{"compound": "A-type lanthanum(III) oxide", "system": "Y_La defect, μ_tot(q = +1) = 1 μB, μ_tot(q = 0) = 0 μB", "method": "hybrid DFT (HSE06)", "remark": "such values missed their lab check", "effective phonon energy ħΩ in charge state +1, along the +1/0 configuration coordinate [meV]": 19, "energy released on relaxing charge state 0 from the equilibrium geometry of charge state +1 to its own [eV]": 1.52, "Huang–Rhys S of the final charge state 0 after a vertical transition at the geometry of charge state +1": 60, "effective phonon energy ħΩ in charge state 0, along the +1/0 configuration coordinate [meV]": 22, "emission linewidth at 0 K for electron capture by the +1 charge state [eV]": 0.55}
{"compound": "molybdenum (Mo)", "space_group": "Im-3m, no. 229", "system": "step running along [0-11] that results from misorientation towards (100) on the (211) surface, one atomic layer in height, derived from (311) without reconstruction, steps separated by terraces of width 7.2 Å", "method": "RPBE on rescaled PBEsol geometries", "remark": "such dipoles came out smaller than the few measured ones", "step dipole moment per repeat unit (positive when it reduces the work function) [D]": 0.174}
{"compound": "α-cristobalite SiO2(101) with 4.9 Q³ silanols/nm²", "system": "surface O atom (bonded to H and Si, and to Ti of the adsorbate; 0.1 Å above the adsorbate-free surface's top heavy atom; one of 2 alike) beside intact adsorbed TiF4, surface coverage 0.61 nm⁻²", "method": "r2SCAN ΔSCF on r2SCAN+rVV10 geometries", "remark": "its lab check passed, but had no case like this", "O 1s core-level binding energy (CLBE, from the surface's pre-adsorption vacuum level, aligned to one measured peak) [eV]": 539.49, "O 1s CLS relative to the substrate component [eV]": 1.51, "O 1s CLS in the initial-state approximation, relative to the substrate peak [eV]": 1.01, "ΔBE_final(O 1s) vs. substrate peak [eV]": 0.50}
{"compound": "TaC", "space_group": "Fm-3m", "system": "randomly placed Al atoms on Ta sites, 12.0 per 100 lattice sites, or 24% of the Ta sites, atoms at rest, averaged over directions", "method": "LDA + Kubo-Greenwood on PBEsol geometries", "remark": "not checked against measurements", "residual electrical resistivity [μΩ-cm]": 49.4, "ρ_res/c (c = defect concentration) [μΩ cm per % of sites]": 4.1}
{"compound": "α-aluminium oxide", "system": "V_O-V_O complex, energetically preferred configuration in each charge state", "method": "hybrid DFT (HSE06)", "remark": "not checked against measurements", "change in defect formation energy at -1.5% volumetric strain under hydrostatic deformation, charge state 0 [meV]": -56, "change in defect formation energy at +1.5% volumetric strain under hydrostatic deformation, charge state 0 [meV]": 42, "formation energy at -2% (001) biaxial strain relative to the unstrained crystal, q = 0 [meV]": -178, "formation energy at +2% (001) biaxial strain relative to the unstrained crystal, q = 0 [meV]": 85, "change in defect formation energy at -1% strain under uniaxial stress along [100] for charge state 0, most favorable orientation [meV]": -49, "change in defect formation energy at +1% strain under uniaxial stress along [100] for charge state 0, most favorable orientation [meV]": -9}
{"compound": "indium gallium zinc oxide (InGaZnO4)", "space_group": "P2/m, no. 10", "system": "migration of the silver interstitial, with its cations ordered, path: the lowest for long-range travel along one line, charge +1", "method": "DFT (r2SCAN)", "remark": "a rival form or path lies close; not checked against measurements", "biaxial strain sensitivity of the activation energy for migration, (001) plane, tension positive [meV/%]": -120, "dE_m/dε (uniaxial stress ∥ [100], tensile ε > 0) [meV/%]": -91}
{"compound": "amorphous In-Ga-Zn oxide (In:Ga:Zn = 1:4:1)", "system": "O atom (bonded to 2 In and 1 Ga at 1.83 to 2.13 Å), defect-free, quenched sample 2", "method": "HSE06 on r2SCAN geometries", "remark": "such values missed their lab check; a learned potential made the glass; the sign means little, as η is near 1", "¹⁷O quadrupolar coupling constant C_Q [MHz]": 4.44}
{"compound": "scandium trialuminide (Al3Sc)", "space_group": "Pm-3m, no. 221", "system": "Mn impurity, rich limits from the elemental reference phases or the onset of spontaneous vacancy formation, neglecting secondary compound phases", "method": "RPBE on r2SCAN geometries", "remark": "the same calculation in r2SCAN missed its lab check", "equilibrium activation energy for diffusion by the Al vacancy mechanism, relative to its most stable site (Al-rich limit) [eV]": 2.92, "Sc-rich equilibrium activation enthalpy of diffusion via V_Al, with its most stable site as the zero of energy [eV]": 1.94}